## Dy3GaNiSe7 [P63], T = 600 K
r2SCAN results
lattice component of thermal conductivity (κl): 0.60 W/mK
isotopically pure lattice thermal conductivity: 0.60 W/mK
phonon thermal conductivity κph in grains of size 100 nm: 0.53 W/mK
thermal diffusivity due to phonons: 0.34 mm²/s
isochoric heat capacity Cv: 1.77 MJ/(m³ K)
heat-capacity-weighted anharmonic linewidth (% of frequency): 5.1

## Li3GaSiO5 [Pna21], at 600 K
r2SCAN results
a-axis lattice thermal conductivity: 5.0 W/mK
lattice thermal conductivity along the b axis: 3.9 W/mK
c-axis lattice thermal conductivity: 6.9 W/mK

## AgCaLaTe3 [P21/m], T = 300 K
r2SCAN+rVV10 results
a-axis lattice thermal conductivity: 1.2 W/mK
lattice thermal conductivity along the b axis: 2.0 W/mK
c-axis lattice thermal conductivity: 1.1 W/mK

## ordered Sc0.5Al0.5N [Pmc21], T = 300 K
r2SCAN results
a-axis lattice thermal conductivity: 65 W/mK
lattice thermal conductivity along the b axis: 41 W/mK
c-axis lattice thermal conductivity: 59 W/mK

## As2La2MnO2Zn [P-4m2], T = 600 K
r2SCAN results
a-axis lattice thermal conductivity: 4.6 W/mK
lattice thermal conductivity along the b axis: 4.6 W/mK
c-axis lattice thermal conductivity: 2.0 W/mK

## CdGaPS [R3m], T = 300 K
r2SCAN results
a-axis lattice thermal conductivity: 20 W/mK
lattice thermal conductivity along the b axis: 20 W/mK
c-axis lattice thermal conductivity: 16 W/mK

## RhGeTe3 [R-3], at 600 K
r2SCAN+rVV10 results
a-axis lattice thermal conductivity: 7.9 W/mK
lattice thermal conductivity along the b axis: 7.9 W/mK
c-axis lattice thermal conductivity: 0.80 W/mK

## lanthanum indate (LaInO3) [P21/m], T = 600 K
r2SCAN results
a-axis lattice thermal conductivity: 2.9 W/mK
lattice thermal conductivity along the b axis: 4.3 W/mK
c-axis lattice thermal conductivity: 2.0 W/mK

## Cu2MnGeTe2S2 [C2], at 300 K
r2SCAN results
lattice component of thermal conductivity (κl): 4.6 W/mK
isotopically pure lattice thermal conductivity: 4.7 W/mK
phonon thermal conductivity κph in grains of size 100 nm: 2.2 W/mK
thermal diffusivity due to phonons: 2.8 mm²/s
isochoric heat capacity Cv: 1.68 MJ/(m³ K)
heat-capacity-weighted anharmonic linewidth (% of frequency): 2.4

## CaCo(CO3)2 [R-3], at 600 K
r2SCAN+U results
a-axis lattice thermal conductivity: 3.1 W/mK
lattice thermal conductivity along the b axis: 3.1 W/mK
c-axis lattice thermal conductivity: 2.5 W/mK

## MgGa2Te4 [I-42m], at 300 K
r2SCAN+rVV10 results
lattice component of thermal conductivity (κl): 6.6 W/mK
isotopically pure lattice thermal conductivity: 6.7 W/mK
phonon thermal conductivity κph in grains of size 100 nm: 3.9 W/mK
thermal diffusivity due to phonons: 5.2 mm²/s
isochoric heat capacity Cv: 1.25 MJ/(m³ K)
heat-capacity-weighted anharmonic linewidth (% of frequency): 0.81

## platinum(II) sulfide (PtS) [P42/m], T = 600 K
r2SCAN results
lattice component of thermal conductivity (κl): 13 W/mK
isotopically pure lattice thermal conductivity: 14 W/mK
phonon thermal conductivity κph in grains of size 100 nm: 7.4 W/mK
thermal diffusivity due to phonons: 5.8 mm²/s
isochoric heat capacity Cv: 2.32 MJ/(m³ K)
heat-capacity-weighted anharmonic linewidth (% of frequency): 0.41

## anticotunnite cesium selenide, T = 300 K
r2SCAN+rVV10 results
lattice component of thermal conductivity (κl): 0.42 W/mK
isotopically pure lattice thermal conductivity: 0.42 W/mK
phonon thermal conductivity κph in grains of size 100 nm: 0.38 W/mK
thermal diffusivity due to phonons: 0.43 mm²/s
isochoric heat capacity Cv: 0.96 MJ/(m³ K)
heat-capacity-weighted anharmonic linewidth (% of frequency): 6.9

## Ba2CuO2Se2Zn [P3m1], T = 300 K
r2SCAN results
a-axis lattice thermal conductivity: 2.7 W/mK
lattice thermal conductivity along the b axis: 2.7 W/mK
c-axis lattice thermal conductivity: 1.5 W/mK

## Na2NiO2 [Cmc21], at 600 K
r2SCAN+U results
a-axis lattice thermal conductivity: 9.9 W/mK
lattice thermal conductivity along the b axis: 2.2 W/mK
c-axis lattice thermal conductivity: 1.8 W/mK

## FePSe [P21/c], T = 300 K
r2SCAN results
lattice component of thermal conductivity (κl): 30 W/mK
isotopically pure lattice thermal conductivity: 33 W/mK
phonon thermal conductivity κph in grains of size 100 nm: 16 W/mK
thermal diffusivity due to phonons: 12 mm²/s
isochoric heat capacity Cv: 2.47 MJ/(m³ K)
heat-capacity-weighted anharmonic linewidth (% of frequency): 0.20